DFT results

Task: estimate the r²SCAN+U+rVV10 result for Cr₃Si₄O₁₂ (space group C2).
Answer: modulus of elasticity in shear 81 GPa and E-modulus 205 GPa

Task: estimate the r²SCAN+U result for Mn₂FeGeO₆ (space group Pna2₁).
Answer: modulus of elasticity in shear 62 GPa and E-modulus 163 GPa

Task: estimate the r²SCAN+U result for Fe₂AlVO₆ (space group P1).
Answer: modulus of elasticity in shear 83 GPa and E-modulus 218 GPa

Q: What does r²SCAN give for NaCdAs (space group P63mc)?
A: The modulus of elasticity in shear is 26 GPa and the E-modulus is 67 GPa.

Task: estimate the r²SCAN result for Nb₂V₃Sb₄ (space group C2/m).
Answer: modulus of elasticity in shear 49 GPa and E-modulus 121 GPa

Q: What does GGA-PBEsol give for Mg5Nb3O12 (space group R3c)?
A: The modulus of elasticity in shear is 79 GPa and the E-modulus is 202 GPa.

Task: estimate the r²SCAN result for ordered Ba₁.₅Sr₀.₅ZnIrO₆ (space group Pn-3m).
Answer: modulus of elasticity in shear 64 GPa and E-modulus 167 GPa

Task: estimate the r²SCAN+rVV10 result for In₂AlTe₃ (space group C2/m).
Answer: modulus of elasticity in shear 12 GPa and E-modulus 29 GPa